Simulation summary

DFT-r2SCAN predicts that Ga substituting for Si in orthorhombic Cu2FeSiSe4 (space group Fmm2) (1 out of 4) (remark: doubtful) has a net spin moment of the cell of 0.193 μB and a largest spin moment on one atom of 3.427 μB.
DFT-r2SCAN predicts that a neutral Sb vacancy in ThCoSb (space group F-43m) (48-atom cell) has a net spin moment of the cell of 1 μB and a largest spin moment on one atom of 0.056 μB.
DFT (LDA) gives a neutral Zn vacancy (site 3 of 7) in Zn7S5Te2 (space group Cm) (28-atom cell) (remark: doubtful: the moment doesn't fit the electron count, so bands are partly filled on this k-mesh) a net spin moment of the cell of 0.610 μB and a largest spin moment on one atom of 0.100 μB.
r2SCAN+rVV10 gives a neutral O interstitial in CoPdNi2 (space group I-4m2) (32-atom cell) (remark: doubtful) a net spin moment of the cell of 30.43 μB.
r2SCAN+D3(BJ)-ATM predicts that N substituting for O in orthorhombic VOF (space group Pnma) (1 out of 8) has a net spin moment of the cell of 15 μB and a largest spin moment on one atom of 1.690 μB.
DFT-r2SCAN gives a neutral O vacancy in monoclinic H4FeO2Br2 (space group C2/m) (supercell of 36 atoms) a net spin moment of the cell of 16 μB and a largest spin moment on one atom of 3.517 μB.
vdW-DF-cx gives a neutral P vacancy in tetragonal Al5NP4 (space group I-4) (supercell of 30 atoms) a net spin moment of the cell of 0.972 μB and a largest spin moment on one atom of 0.165 μB.
AM05 predicts that a neutral Al vacancy (site 3 of 5) in monoclinic ordered In0.125Al0.875N (space group Cm) (supercell of 32 atoms) has a net spin moment of the cell of 3 μB and a largest spin moment on one atom of 0.466 μB.
DFT-PBEsol predicts that a neutral Au vacancy (next to 8 Au, 1 Fe and 4 Ni) in tetragonal FeNiAu2 (space group P4mm) (supercell of 32 atoms) (remark: doubtful) has a net spin moment of the cell of 27.46 μB.
DFT-HSE06 gives Dy substituting for Lu in scheelite-type LuVO4 (space group I41/a) (1 in 4) a net spin moment of the cell of 5 μB and a largest spin moment on one atom of 4.915 μB.
DFT-r2SCAN predicts that a neutral Al interstitial in In2Ga3Al2Sb7 (space group Imm2) (28-atom cell) (remark: doubtful) has a net spin moment of the cell of 0.092 μB and a largest spin moment on one atom of 0.016 μB.
DFT (LDA) gives Cl substituting for S (site 3 of 3) in a sheet of In2S3 (1 out of 12) (remark: doubtful) a net spin moment of the cell of 0.333 μB and a largest spin moment on one atom of 0.090 μB.
DFT-PBEsol gives Al substituting for Hg in hexagonal Rb6HgS4 (space group P6_3mc) (1 out of 4) (remark: doubtful: the moment doesn't fit the electron count, so bands are partly filled on this k-mesh) a net spin moment of the cell of 0.556 μB and a largest spin moment on one atom of 0.012 μB.
TASK predicts that S substituting for O in tetragonal Li6CoO4 (space group P4_2/nmc) (1 out of 16) has a net spin moment of the cell of 12 μB and a largest spin moment on one atom of 2.620 μB.
DFT-PBEsol predicts that Br substituting for S in tetragonal GeS2 (space group I-42d) (1 out of 32) has a net spin moment of the cell of 1 μB and a largest spin moment on one atom of 0.107 μB.
DFT-r2SCAN predicts that Ge substituting for In (next to 3 P and 1 Sb) in trigonal In4P2AsSb (space group P3m1) (1 out of 16) (remark: doubtful: the moment doesn't fit the electron count, so bands are partly filled on this k-mesh) has a net spin moment of the cell of 0.667 μB and a largest spin moment on one atom of 0.098 μB.